{"formula": "bare Ru(0001)", "case": "bis(ethylcyclopentadienyl)ruthenium adsorbed on a full inhibitor layer of (diethylamino)trimethylsilane (bound by SiMe3(NEt2) → SiC7H18N* + ½ H2; 1.9 per nm²), less one molecule per cell,, 1.57 nm² cell, gas at 10 Pa", "xc": "transition-state theory on rev-vdW-DF2//r²SCAN+rVV10", "remark": "not checked against measurements; the inhibitors move aside, over an unknown barrier; with estimated vibrations", "log10 of the equilibrium fractional coverage by the intact molecule, ignoring reactions (250 °C)": 0.0}
{"formula": "bare tungsten(110)", "case": "tris(acetylacetonato)ruthenium adsorbed, lateral cell area 1.48 nm², under 10 Pa of gas", "xc": "transition-state theory on rev-vdW-DF2//r²SCAN+rVV10", "remark": "this method missed its lab check on desorption; crowded by its periodic images; the adsorbed molecule has a nearly broken bond", "log10 of the equilibrium fractional coverage by the intact molecule, ignoring reactions (250 °C)": 0.0}
{"formula": "bare copper(111)", "case": "HfCl4 adsorbed on a full inhibitor layer of butanoic acid (bound by nPrCOOH → C4H7O2* + ½ H2; 6.1 per nm²), lateral cell area 1.48 nm², under 10 Pa of gas", "xc": "transition-state theory on r²SCAN+rVV10", "remark": "not checked against measurements; with estimated vibrations", "log10 of the equilibrium fractional coverage by the intact molecule, ignoring reactions (250 °C)": -10.0}
{"formula": "(101) surface of α-cristobalite SiO2 with an areal chlorine density of 4.9 nm⁻²", "case": "RuO4 adsorbed, lateral cell area 1.63 nm², under 10 Pa of gas", "xc": "transition-state theory on ωB97M-V//r²SCAN+rVV10", "remark": "not checked against measurements", "log10 of the equilibrium fractional coverage by the intact molecule, ignoring reactions (250 °C)": -8.2}
{"formula": "amorphous HfO2 with 6.7 OH/nm²", "case": "Hf(NO3)4 adsorbed on a full inhibitor layer of bis(dimethylamino)dimethylsilane (bound by SiMe2(NMe2)2 + H* → SiC4H12N* + C2H7N; 1.7 per nm²), lateral cell area 1.19 nm², under 10 Pa of gas", "xc": "transition-state theory on optB88-vdW//r²SCAN+rVV10", "remark": "not checked against measurements; one patch of a glass that a learned potential made; with estimated vibrations", "log10 of the equilibrium fractional coverage by the intact molecule, ignoring reactions (250 °C)": -7.0}
{"formula": "amorphous Al2O3 with 7.2 OH/nm²", "case": "H2 adsorbed on a full inhibitor layer of butanoic acid (bound by nPrCOOH + OH* → C4H7O2* + H2O; 4.5 per nm²), lateral cell area 1.11 nm², under 10 Pa of gas", "xc": "transition-state theory on HSE06-D3(BJ)//r²SCAN+rVV10", "remark": "r2SCAN+rVV10 missed its lab check on layers' densities and losses; one patch of a glass that a learned potential made; the reference surface relaxed to a lower form; the slab has a lower form", "log10 of the equilibrium fractional coverage by the intact molecule, ignoring reactions (250 °C)": -8.5}
{"formula": "bare Co(0001)", "case": "MoCl5 adsorbed on a full inhibitor layer of butanal (bound by butanal → C4H7O* + ½ H2; 6.1 per nm²), 1.47 nm² cell, gas at 10 Pa", "xc": "transition-state theory on rev-vdW-DF2//r²SCAN+rVV10", "remark": "not checked against measurements; the adsorbed precursor is ionized, so this holds only at about one per cell; with estimated vibrations", "log10 of the equilibrium fractional coverage by the intact molecule, ignoring reactions (400 °C)": -7.4}
{"formula": "clean TiN(100)", "case": "tricarbonyl(cycloheptatriene)molybdenum adsorbed on a full inhibitor layer of ethanol (bound by EtOH → C2H5O* + ½ H2; 6.7 per nm²), lateral cell area 1.78 nm², under 10 Pa of gas", "xc": "transition-state theory on optB88-vdW//r²SCAN+rVV10", "remark": "not checked against measurements; its electronic state is in doubt; with estimated vibrations", "log10 of the equilibrium fractional coverage by the intact molecule, ignoring reactions (250 °C)": -8.9}
{"formula": "amorphous MoO3 with 4.1 OH per nm² (a model of molybdenum's native oxide)", "case": "MoCl5 adsorbed on a full inhibitor layer of (dimethylamino)trimethylsilane (bound by SiMe3(NMe2) + H* → SiC3H9* + C2H7N; 2.7 per nm²), less one molecule per cell,, 1.46 nm² cell, gas at 10 Pa", "xc": "transition-state theory on rev-vdW-DF2//r²SCAN+rVV10", "remark": "not checked against measurements; one patch of a glass that a learned potential made; with estimated vibrations", "log10 of the equilibrium fractional coverage by the intact molecule, ignoring reactions (400 °C)": -6.7}
{"formula": "β-phase Si3N4 (0001) facet with areal densities [Si-H] = 6.0 nm⁻² and [NH] = 6.0 nm⁻²", "case": "tetrakis(dimethylamido)hafnium adsorbed, lateral cell area 1.50 nm², under 10 Pa of gas", "xc": "transition-state theory on r²SCAN+rVV10", "remark": "not checked against measurements", "log10 of the equilibrium fractional coverage by the intact molecule, ignoring reactions (250 °C)": -9.8}
{"formula": "bare Mo(110)", "case": "Si(NCO)4 adsorbed on a full inhibitor layer of aniline (bound by aniline → C6H6N* + ½ H2; 2.6 per nm²), less one molecule per cell,, 1.54 nm² cell, gas at 10 Pa", "xc": "transition-state theory on optB88-vdW//r²SCAN+rVV10", "remark": "not checked against measurements; with estimated vibrations", "log10 of the equilibrium fractional coverage by the intact molecule, ignoring reactions (250 °C)": 0.0}
{"formula": "CoSi2(111) terminating in a Si-Co-Si sandwich layer, without adsorbates", "case": "MoO2Cl2 adsorbed on a full inhibitor layer of aniline (bound by aniline → C6H6N* + H*; 3.6 per nm²), lateral cell area 1.10 nm², under 10 Pa of gas", "xc": "transition-state theory on r²SCAN+rVV10", "remark": "not checked against measurements; with estimated vibrations", "log10 of the equilibrium fractional coverage by the intact molecule, ignoring reactions (400 °C)": -8.8}
{"formula": "wurtzite CoO(0001) with 5.7 bridging OH per nm² (a model of cobalt's native oxide), carrying the product of Ru(tmm)(CO)3 → C7H5O3Ru* + H* (by C-H scission, and then H2O leaves to the gas, taking the surface's OH with it)", "case": "H2 adsorbed, lateral cell area 1.40 nm², under 10 Pa of gas", "xc": "transition-state theory on rev-vdW-DF2//r²SCAN+rVV10", "remark": "not checked against measurements; the precursor's own reaction is doubtful; this method nearly closes the oxide's gap", "log10 of the equilibrium fractional coverage by the intact molecule, ignoring reactions (250 °C)": -9.0}
{"formula": "amorphous WO3 with 4.1 OH per nm² (a model of tungsten's native oxide), carrying the product of O-H* + Ru(C6H6)(chd) → O-Ru(C6H6)(chd·H)*", "case": "H2 adsorbed, lateral cell area 1.46 nm², under 10 Pa of gas", "xc": "transition-state theory on r²SCAN+rVV10", "remark": "not checked against measurements; one patch of a glass that a learned potential made", "log10 of the equilibrium fractional coverage by the intact molecule, ignoring reactions (250 °C)": -7.0}
{"formula": "AlN(0001), with NH2 on three in four of the top Al atoms and NH3 on the rest, carrying the product of N-H* + MoCp2H2 → N-MoH2(C5H5)* + CpH", "case": "H2 adsorbed, lateral cell area 1.00 nm², under 10 Pa of gas", "xc": "transition-state theory on rev-vdW-DF2//r²SCAN+rVV10", "remark": "not checked against measurements; the polar slab has an unscreened field; the precursor's own reaction is doubtful", "log10 of the equilibrium fractional coverage by the intact molecule, ignoring reactions (250 °C)": -7.8}